Simulation summary

HSE06 hybrid DFT gives HgIn$_{2}$Se$_{2}$ in R$\bar{3}$m a ΔE$_{f}$ of -0.49 eV per atom.